DFT results

When BaSr3S4 (space group Pm-3m) is calculated with PBE, the direction-averaged hole mass mh (harmonic mean) is 0.545 m0, the modulus of rigidity (Hill average) is 29.80 GPa, the VRH-averaged elastic modulus E is 73.66 GPa, the maximum phonon frequency at Γ (simulation cell) is 221.8 cm^-1, the energy relative to the composition-weighted average of SrS and BaS in their Fm3̄m forms is 29.03 meV per atom and the νH is 0.236.
When cubic Ag8 O1 S3 (space group F4̄3m) is calculated with PBE+D3(BJ), the direction-averaged hole mass mh (harmonic mean) is 0.527 m0.
We ran r2SCAN+D3(BJ) on a two-dimensional structure of rhombohedral BiI₃ (1 layer thick) and found that its direction-averaged hole mass mh (harmonic mean) is 1.563 m0.
We ran PBE+D3(BJ) on As2SSeBr2 (space group P21/m) (remark: doubtful) and found that its direction-averaged hole mass mh (harmonic mean) is 2.135 m0.
When α-PbO2-type GeO2 (space group Pbcn) is calculated with PBEsol (remark: doubtful), the direction-averaged hole mass mh (harmonic mean) is 0.828 m0.
We ran PBEsol on ScInAlN3 (space group P3m1) (remark: doubtful) and found that its direction-averaged hole mass mh (harmonic mean) is 0.686 m0.
We ran PBEsol on orthorhombic As1 B6 P4 Sb1 (space group C222) and found that its direction-averaged hole mass mh (harmonic mean) is 0.268 m0, its modulus of rigidity (Hill average) is 136.8 GPa, its VRH-averaged elastic modulus E is 315.1 GPa, its maximum phonon frequency at Γ (simulation cell) is 768.2 cm^-1, its energy relative to the composition-weighted average of B₃P₂As and B₃P₂Sb in their I4̄m2 forms is 7.669 meV per atom and its νH is 0.152.
When a two-dimensional structure of Mo1 Se1 Te1 is calculated with PBEsol, the direction-averaged hole mass mh (harmonic mean) is 0.848 m0.
We ran PBEsol on monoclinic La3 O14 Ta2 Y3 (space group Pm) and found that its direction-averaged hole mass mh (harmonic mean) is 1.883 m0.
We ran PBE on triclinic Ge1 Hf1 O8 Si2 (space group P1̄) and found that its direction-averaged hole mass mh (harmonic mean) is 1.651 m0 and its energy relative to the composition-weighted average of Hf₃GeO₈ and Si₃GeO₈ in their C2/m forms is 75.79 meV per atom.
We ran LDA on triclinic Hf2 S4 Se3 Te1 Zr2 (space group P1) and found that its direction-averaged hole mass mh (harmonic mean) is 1.143 m0.
We ran PBE on monoclinic Cd5 Pb1 S2 Se3 Te1 (space group Cm) and found that its direction-averaged hole mass mh (harmonic mean) is 0.694 m0 and its energy relative to the composition-weighted average of PbCd₅Se₅Te and PbCd₅S₅Te in their Cm forms is 3.266 meV per atom.
When orthorhombic Mo2 O12 Te1 W1 (space group Imm2) is calculated with LDA (remark: doubtful), the direction-averaged hole mass mh (harmonic mean) is 1.596 m0.
We ran LDA on Sb2Se3 (space group Pnma) and found that its direction-averaged hole mass mh (harmonic mean) is 0.353 m0.
When a sheet of In2SeS (space group P-3m1) (2 layers) is calculated with PBEsol+D3, the direction-averaged hole mass mh (harmonic mean) is 1.836 m0.
We ran LDA on a sheet of SnSSe (space group P3m1) (2 layers) and found that its direction-averaged hole mass mh (harmonic mean) is 0.411 m0.
When La3YAl4O12 (space group Im-3m) is calculated with LDA (remark: doubtful), the direction-averaged hole mass mh (harmonic mean) is 0.860 m0.
We ran PBE+D3(BJ) on monoclinic Hf4 S3 Se5 (space group Cm) and found that its direction-averaged hole mass mh (harmonic mean) is 0.314 m0.
We ran PBE on monoclinic Sb2 Sc2 Se3 Te3 (space group Pm) and found that its direction-averaged hole mass mh (harmonic mean) is 0.685 m0.
When cubic BaTiO3 (space group Pm-3m) is calculated with LAK, the direction-averaged hole mass mh (harmonic mean) is 1.217 m0.
We ran r2SCAN+D3(BJ) on monoclinic Pt2 S6 Sn1 (space group C2/m) (remark: doubtful) and found that its direction-averaged hole mass mh (harmonic mean) is 1.336 m0.
When monoclinic Ca1 Mg1 O4 (space group P2₁/c) is calculated with r2SCAN, the direction-averaged hole mass mh (harmonic mean) is 2.024 m0.
We ran PBEsol on SnGeO4 (space group I-4m2) (remark: doubtful) and found that its direction-averaged hole mass mh (harmonic mean) is 2.921 m0.
We ran PBEsol on alpha-Ag₃VO₄ and found that its direction-averaged hole mass mh (harmonic mean) is 1.111 m0.